First-principles data

DFT (r2SCAN) run on SrTiP2O8 (No. 12) finished: crystallographic density D_x = 3.480 g/cm^3, average nearest-neighbor distance = 1.650 Å, unit cell dimension a = 8.115 Å, b-axis lattice constant = 5.209 Å, cell length c = 7.361 Å, β angle of the conventional unit cell = 93.50 deg [observed: SrTiP2O8 (C2/c): density 3.492 g/cm³ (single crystal, 298 K, X-ray density, single-crystal X-ray diffraction)]
M05 run on InAlB2N4 (No. 6), cell parameters taken from GaAlB2N4 finished: calculated lowest direct bandgap = 4.998 eV
hybrid DFT (HSE06) run on Ag3InCu2Sn2 (No. 38) (remark: doubtful: it relaxed to a cell whose proportions differ from the given one's by over 8%) finished: volume = 18.8 Å^3/atom
hybrid DFT (HSE06) run on SnSSe (No. 11) finished: calculated lowest direct bandgap = 1.706 eV
GW (G0W0@HSE06) run on B2PAs (No. 122) finished: calculated bandgap energy = 2.13 eV
DFT-PBEsol run on cesium hexafluoroiodate(V) (No. 166) (remark: doubtful) finished: hole effective mass (harmonic mean over directions) = 5.550 m0
DFT (r2SCAN) run on Ag2ScF5 (No. 71), P = 6 GPa finished: volume = 13.2 Å^3/atom
SevenNet-0 (machine-learned potential) run on ZrV2NbN4 (No. 123) (remark: not the ground state) finished: bulk modulus = 335 GPa